{"compound": "cubic titanium nitride (TiN)", "space_group": "Fm-3m", "system": "one extra Au atom, N-site kick-out, with the displaced N kept in the cell", "method": "r2SCAN", "net Bader charge of gold [e]": -1.03, "atomic magnetic moment of gold [μ_B]": 0, "relaxation volume ΔV_rel [Å³]": 28.4, "d_min(Au-Ti) [Å]": 2.38, "d_min(Au-N) [Å]": 2.90}
{"compound": "an extra Au atom in amorphous Ti47N33O20", "system": "relaxed from the largest voids, mean over sites", "method": "r2SCAN", "remark": "a learned potential made the glass", "QTAIM charge of Au at the saddle point of the hop with the smallest migration barrier [e]": -0.67, "volume enclosed by the zero-flux surfaces around Au at the lowest-barrier hop's saddle point [Å³]": 24.5, "Au magmom at the transition state of the easiest hop [μ_B]": 0, "nearest-neighbour distance of Au at the saddle point of the lowest-barrier hop [Å]": 2.26}